Calculated properties

## V6Te3Se in Amm2
r2SCAN+D3(BJ) results
average distance from Se to its 5 nearest neighbors: 2.555 angstrom

## Ge2Mg2Se3Te in Cm
HSE06 results
average distance from Se to its 5 nearest neighbors: 2.766 angstrom

## ordered PbSnTe1.5Se0.5 in Cm
r2SCAN+rVV10 results
average distance from Se to its 5 nearest neighbors: 3.127 angstrom
average distance from Te to its 5 nearest neighbors: 3.172 angstrom

## In6Te4SeS3 in P1
r2SCAN results
average distance from Se to its 5 nearest neighbors: 2.867 angstrom

## Pb4CdSeSTe3 in Cm
r2SCAN results
average distance from Se to its 5 nearest neighbors: 3.062 angstrom
average distance from S to its 5 nearest neighbors: 2.966 angstrom

## Cu4MnTe2Se2 in C2
r2SCAN results
average distance from Se to its 5 nearest neighbors: 2.442 angstrom
average distance from Te to its 5 nearest neighbors: 2.599 angstrom

## Cu4MnTeSe3 in Cm
r2SCAN results
average distance from Se to its 5 nearest neighbors: 2.440 angstrom
average distance from Te to its 5 nearest neighbors: 2.588 angstrom

## YAgSSe in P21
r2SCAN results
average distance from Se to its 5 nearest neighbors: 2.802 angstrom